DFT results

r2SCAN predicts that the (010) surface of Y5CS5 (C2/m) (8.1 Å film) has a calculated band gap of 0.00 eV. PBEsol predicts that InFe4Hf3 (C2/m) has a mean atomic volume of 14.7 Å³ per atom. r²SCAN+D3(BJ) predicts that Hf substituting for Ti in TiNb2Ga4 (I4/mmm) (1 in 4) has a substitutional energy of -0.59 eV. PBEsol predicts that La substituting for Y in YCu3Al2 (Cmmm) (1 in 6) has an electronic density of states near the Fermi level (within about 0.4 eV) of 0.408 states/eV per atom. r²SCAN+SOC predicts that a GaZn2Au(1 1 0) slab (P4/mmm) (12.3 Å slab) has an electronic density of states near the Fermi level (within about 0.2 eV) of 0.249 states/eV per atom. HSE12 predicts that a Cu2UGe2(1 0 0) slab (I4/mmm) (4.0 Å slab) has an electronic density of states near the Fermi level (within about 0.2 eV) of 0.276 states/eV per atom, a spin polarization near the Fermi level of 1.07 % and a maximum local spin moment of 2.682 μ_B. PBEsol gives MnZnSnAgSe4 (C2) a unit-cell parameter a of 8.264 Å, a length of lattice vector b of 11.98 Å, a c of 5.844 Å, a density of 5.378 g/cm³, a mean distance to the closest neighbouring atom of 2.507 Å and a mean Ag–neighbor distance (4 nearest neighbors) of 2.600 Å. optPBE-vdW gives a CrAuTe2(10-10) slab (R-3m) (6.8 Å slab) a calculated band gap of 0.00 eV. r²SCAN+D3(BJ) predicts that a neutral Sn vacancy (4-fold site) in Sn2Ge3SiN8 (R3m) (28-atom cell, from the pure elements) has a formation energy of 8.06 eV. SevenNet-0 (machine-learned potential) gives ordered Fe3Si0.5Ge0.5 (P4/mmm) a mean atomic volume of 11.4 Å³ per atom. r2SCAN predicts that CoTiGe (Pnma) has a unit-cell parameter a of 6.202 Å, a length of lattice vector b of 3.779 Å, a c of 6.949 Å, a density of 7.317 g/cm³, a mean distance to the closest neighbouring atom of 2.437 Å and a min. internuclear distance of 2.338 Å. r²SCAN+SOC predicts that In-site Ge (site 1 of 2) in AlGaInSb3 (P3m1) (site fraction 1/6) (remark: doubtful: it includes the strain energy of another functional's geometry) has a substitutional energy of 1.08 eV. r2SCAN gives Al4Pt2MoNb (Pmm2) a unit-cell parameter a of 3.588 Å, a length of lattice vector b of 4.013 Å and a c of 8.549 Å. PBEsol gives PtGeTe (Pca2_1) a bulk modulus B_0 of 125 GPa. SCAN+rVV10 predicts that a GaMg2(10-10) slab (R32) (9.2 Å slab) (remark: doubtful: it includes the strain energy of another functional's geometry) has a surface energy σ of 0.84 J m⁻². r2SCAN gives Ga-site In in GaPd4La (Cmmm) (site fraction 1/6) an electronic density of states near the Fermi level (within about 0.4 eV) of 0.336 states/eV per atom.